Simulation summary

Q: What does r2SCAN meta-GGA give for a Zn atom (bonded to 4 O; 3.45 Å from the defect) at interstitial H (charge +1; as a hydroxyl; nearest metals In at 2.6 Å, In at 2.6 Å, In at 2.7 Å, In at 2.8 Å and Zn at 3.5 Å) in amorphous In-Ga-Zn oxide (In:Ga:Zn = 5:1:6) (remark: such values missed their lab check; a learned potential made the glass; includes a lasting rearrangement of the glass)?
A: The quadrupole coupling C_Q of ⁶⁷Zn is 16.9 MHz and the field-gradient asymmetry η is 0.45.

Q: What does ωB97M-V/SMD//B3LYP-D4 give for the aqueous Si(OSiH3)2(NH2)-OSiH3 + H3PO4 reaction (Si–O cleavage, silicon oxynitride cluster model) (with 3 extra explicit water molecules and 1 M etchant, via an associative route) (remark: this method missed its lab check; the change with temperature is unreliable; probably overstates the barrier, as another protonated group would leave first)?
A: The Gibbs energy barrier at 80 °C (largest rise from the reactants or any minimum reached first) is 55.4 kJ/mol, the log10 of the Eyring rate per bond in s⁻¹ (80 °C, 1 mol/L of etchant) is 4.7, the Gibbs energy barrier at 160 °C (largest rise from the reactants or any minimum reached first) is 70.8 kJ/mol and the log10 of the Eyring rate per bond in s⁻¹ (160 °C, 1 mol/L of etchant) is 4.4.

Task: estimate the r2SCAN on HSE06 geometries result for an Al-on-Si substitution paired with a C monovacancy in 4H-SiC (space group P6_3mc, no. 186) (4H polytype, charge 0, spin 1/2, on the hexagonal site of C and the quasi-cubic site of Si, about Cs symmetry, nucleus: Si with 4 C at 1.88 to 1.89 Å, 3.04 Å from the atom with the most spin, mean of 2 alike).
Answer: net spin on the atom (in its Voronoi cell) 0.015 electrons

Task: estimate the DD-PBE0 on HSE06 geometries result for a B-on-Si substitution in sinoite (Si2N2O) (charge state 0, total spin 1/2, approximate point group C1).
Answer: net spin on all the B atoms -0.01 electrons, net spin on all the N atoms 0.94 electrons, net spin on all the O atoms 0.07 electrons and net spin on all the Si atoms 0.00 electrons